When Ta4V2Ni3Si3 (space group Amm2) is calculated with r2SCAN meta-GGA, the volume is 13.5 Å³/atom.

We ran r2SCAN meta-GGA on CsRbSn2 (space group C2/c) and found that its energy of formation is -0.39 eV/atom.